Calculated properties

According to r²SCAN+rVV10, LiTe [#44] has a net moment of 0.00 μB/atom.
According to r2SCAN, RbB2F7 [#1] has a net moment of 0.00 μB/atom.
At the r2SCAN level, Cu3Si5P8 [#5] shows a net moment of 0.00 μB/atom.
According to PBEsol, Rh3Cd2Sn [#164] has a net moment of 0.00 μB/atom.
According to r²SCAN+rVV10, K4ZnP2 [#166] has a net moment of 0.00 μB/atom.
According to r2SCAN, LiBH4 [#19] has a net moment of 0.00 μB/atom.
According to r2SCAN, Tl3V5O14 [#157] has a net moment of 0.00 μB/atom.
According to r²SCAN+rVV10, YRh3Si2 [#191] has a net moment of 0.00 μB/atom.
According to r2SCAN, CaSnP2Se6 [#7] has a net moment of 0.00 μB/atom.
According to r2SCAN, Na3Li5Si2O8 [#80] has a net moment of 0.00 μB/atom.
According to PBE, CaYPd [Pnma] has a net moment of 0.00 μB/atom.
At the r2SCAN level, Rb2Te3 [#62] shows a net moment of 0.00 μB/atom.